First-principles data

PBEsol predicts that the (100) LaPdGeP surface (space group P4/nmm, tetragonal) (12.5 Å thick film) has a mean density of states in a window of roughly ±0.2 eV centred on E_F of 0.531 states/eV per atom.

HSE06 gives alpha-Zn3BPO7 a calculated largest spacing between adjacent energy levels near the Fermi level of 5.245 eV and a calculated electronic gap between occupied and empty levels of 5.245 eV.

r2SCAN predicts that neutral interstitial copper (Cu_i) in Ag7Cu2 (space group R-3, rhombohedral) (supercell of 36 atoms) (remark: doubtful) has a mean density of states in a window of roughly ±0.4 eV centred on E_F of 0.237 states/eV per atom.

PBEsol predicts that In2GaPSb2 (space group I-4m2, tetragonal) has a compression modulus of 52 GPa.

PET-OMat-S (machine-learned potential) predicts that neutral antisite aluminum on the nitrogen sublattice (AlN) (site 1 of 2) in Ti5Al2N3 (space group R-3m, rhombohedral) (relative to the pure elements, supercell of 40 atoms) has a defect formation energy of 8.1 eV.

SevenNet-0 (machine-learned potential) predicts that BaAs3 (space group P21/c, monoclinic) has an average volume per atom of 28 A^3/atom.

PBEsol gives the (100) surface of BaLaSi2 (space group Cmcm) (11.4 Å film) a WF of 3.1 eV.

rMS-RPBEl predicts that Ga substituting for In in Y4Ru3In (space group P4/mmm) (1 in 4) (remark: doubtful: it includes the strain energy of another functional's geometry) has a substitutional energy of -0.3 eV.

PBEsol gives sulfur at the tellurium position (STe) in PdTeI (space group P42/mmc, tetragonal) (1 of 8 replaced) a substitutional energy of 0.3 eV.

r2SCAN gives the (11-20) Sc4Ag2ZnGa surface (space group R-3m, rhombohedral) (7.1 Å thick film) a surface energy per unit area of 1.3 J/m².

PBEsol+D3(BJ) predicts that the (100) B3N2As surface (space group I-4m2, tetragonal) (4.2 Å thick film) (remark: doubtful: it includes the strain energy of another functional's geometry) has a surface energy per unit area of 1.5 J/m².

PBEsol gives gold at the rhodium position (AuRh) (next to 5 Rh and 7 Ru) in Ru5Rh7 (space group P2/m, monoclinic) (1 of 14 replaced) a mean density of states in a window of roughly ±0.4 eV centred on E_F of 1.068 states/eV per atom.

HSE06 gives the (010) surface of LaZn2GaAl (space group Imm2) (10.5 Å film) a calculated energy band gap of 0.0 eV.

vdW-DF-cx predicts that the (110) Ca3FeN3 surface (space group Cmcm, orthorhombic) (12.8 Å thick film) (remark: doubtful: it includes the strain energy of another functional's geometry) has a surface energy per unit area of 1.6 J/m².

HSE06 gives neutral antisite selenium on the silver sublattice (SeAg) (site 2 of 2) in K2Ag2TiSe4 (space group C222, orthorhombic) (supercell of 36 atoms) a calculated largest spacing between adjacent energy levels near the Fermi level of 1.712 eV, a calculated electronic gap between occupied and empty levels of 0.464 eV, a total spin moment m_s of the cell of 1 μ_B and a highest spin magnetic moment among all atomic sites of 0.213 μ_B.

HSE06 gives CoRh3As4S4 (space group R3) a ΔH_f of -0.8 eV per atom.